Calculated properties

Within DFT-PBEsol, a thin (110)-oriented layer of Ti-Ta-Ru-Al compound TiTa2Ru4Al (~9 Å thick) is found to have a unit cell dimension a of 4.365 angstrom, a b lattice parameter of 12.24 angstrom, an average nearest-neighbor distance of 2.586 angstrom and a vertical height h between the lowest and highest atoms of 6.854 angstrom.
The (1 0 0) facet of CdSnWO6 (cadmium tin tungsten oxide) (P42nm) (7.3 Å slab) was studied in PET-OMAD-S (machine-learned potential), where its γ_surf equals 0.9 J m⁻².
Within vdW-DF2, AuTe2Cl (Cm) (remark: doubtful: it includes the strain energy of another functional's geometry) is found to have a ΔH_f of -0.3 eV/atom.
The (0 1 0) facet of PdCo3SiGe3 (Cm) (3.6 Å slab) was studied in DFT-HSE06 (remark: doubtful: it includes the strain energy of another functional's geometry), where its γ_surf equals 1.5 J m⁻².
The (1 1 0) facet of Mg5ZnO6 (magnesium zinc oxide) (P-4m2) (7.9 Å slab) was studied in HLE16, where its electron affinity equals 2.6 eV.
A Ge-for-Si substitution in Zr5Si3 (zirconium silicide) (P-31m) (substituted fraction x = 1/18) was studied in DFT-r2SCAN, where its DOS within ~0.4 eV of E_F equals 0.478 states/eV per atom.
KHfTe2 (potassium hafnium telluride) (R3m) was studied in DFT-HSE06, where its DOS within ~0.4 eV of E_F equals 0.388 states/eV per atom.
Within DFT-HSE06, the Mg-Y-Zn-Al compound MgY4Zn2Al (R-3m) is found to have a DOS within ~0.4 eV of E_F of 0.642 states/eV per atom.
Hg2ZnTe3 (Cc) was studied in DFT-PBEsol, where its G_Hill equals 16.62 GPa, its polycrystalline Young's modulus (Hill) equals 44.33 GPa, its Poisson's ratio (Hill) equals 0.334, its v_L (polycrystal) equals 3.015 km/s, its transverse elastic wave velocity in the polycrystal equals 1.506 km/s and its θ_D from elastic constants equals 158.3 K.
Within WC, a neutral Sn-on-Zr antisite (site 2 of 2) in Zr-Sn compound Zr2Sn (Pnma) (supercell size: 24 atoms, chemical potential limit: Zr-rich) (remark: doubtful: it includes the strain energy of another functional's geometry) is found to have a formation enthalpy of 2.1 eV.
Within DFT-PBEsol, neutral interstitial S in MgSnS2 (magnesium tin sulfide) (Pmmm) (24 atoms per supercell) is found to have a DOS within ~0.4 eV of E_F of 0.029 states/eV per atom.
A neutral Ge-on-Mn antisite in orthorhombic MnNiGe (24-atom supercell, elemental reference states) was studied in r²SCAN+rVV10 (remark: doubtful: it includes the strain energy of another functional's geometry), where its formation enthalpy equals 2.3 eV.
CoPtNi2 (I4/mmm) was studied in DFT-PBEsol, where its second-order elastic constant C12 equals 194.6 GPa, its second-order elastic constant C13 equals 194.4 GPa, its second-order elastic constant C33 equals 335.6 GPa, its second-order elastic constant C44 equals 143.4 GPa, its largest local magnetic moment (spin contribution) equals 1.804 Bohr magnetons and its Poisson's ratio (Hill) equals 0.306.
Cr5MnRh6 (Cmmm) was studied in DFT-r2SCAN (remark: not the ground state), where its net magnetic moment μ equals 1.2 μ_B/atom.
Within r²SCAN+D3(BJ), a neutral Ti-on-Na antisite in sodium hexafluorotitanate (Na2TiF6) (P-31m) (27 atoms per supercell) (remark: doubtful: the run may have ended in a false, metastable or unconverged electronic or spin state) is found to have a largest local magnetic moment (spin contribution) of 0.904 Bohr magnetons.
Within DFT-r2SCAN, a neutral missing Cr atom in CrMn2Si (chromium manganese silicide) (P4/mmm) (32 atoms per supercell) (remark: doubtful: the cells may be in different spin or electronic states, so their differences needn't come from the stated change) is found to have a mean outward displacement of first-shell atoms from the defect site of -0.065 angstrom and a maximum host-atom displacement Δr_max of 0.071 angstrom.